First-principles data

With HSE06 with spin–orbit coupling, we obtain for holes in beta-LiGaO2 a maximum PF/τ at room temperature of 12 ×10¹⁰ W/(m K² s), a maximum PF/τ at 600 K of 30 ×10¹⁰ W/(m K² s) and a maximum PF/τ at 900 K of 40 ×10¹⁰ W/(m K² s).